DFT results

We ran DD-PBE0 on HSE06 geometries on the Ti-Sc pair (TiAl–ScAl) in 2H-AlN (charge -1, spin 1, about Cs symmetry, nucleus: Al with 4 N at 1.84 to 1.90 Å, 3.16 Å from the atom with the most spin, mean of 2 alike) (remark: the isotropic part lacks core polarization) and found that its isotropic ²⁷Al hyperfine coupling a is 5.02 MHz and its axial ²⁷Al hyperfine coupling b (A∥ = a + 2b) is 0.57 MHz.
We ran HSE on the Si-N pair (SiAl–NO) in alpha-Al<sub>2</sub>O<sub>3</sub> in R-3c (charge +1, spin 1/2, about C1 symmetry, nucleus: Al with 5 O at 1.86 to 1.97 Å and 1 N at 1.93 Å, 1.93 Å from the atom with the most spin) (remark: the isotropic part lacks core polarization) and found that its isotropic ²⁷Al hyperfine coupling a is -20.3 MHz and its axial ²⁷Al hyperfine coupling b (A∥ = a + 2b) is 1.32 MHz.